DFT results

formula, space group, system, method, work function φ [eV]
rock-salt InN, Fm-3m, "(110) surface, 11.5 Å film", DFT-PBEsol, 4.48
CuSe2, "Pnnm, #58", "(100)-oriented surface, 7.6 Å thick layer", DFT-PBE, 4.97